CdSnO3 (R32, rhombohedral) by PBE+D3(BJ) → volume 13.3 Å³ per atom